ordered W$_{0.6}$Mo$_{0.4}$N (P$\bar{6}$m2), uniaxial strain ∥ [11$\bar{2}$0]: -0.8% by DFT (PBEsol) → average volume per atom 10.0 Å^3/atom
rhombohedral MgGeTi₂O₆ (R3, #146), under biaxial strain of -1.5% in the (112̄0) plane by DFT (PBEsol) → average volume per atom 10.7 Å^3/atom
Ca$_{2}$Mg$_{2}$OF$_{6}$ (Pmmn), -1% equibiaxial strain in (001) by MACE-MPA-0 (machine-learned potential) → average volume per atom 12.8 Å^3/atom
Nb$_{2}$Se$_{5}$ (I4/mmm), at 4 GPa by DFT (PBEsol) → average volume per atom 34.3 Å^3/atom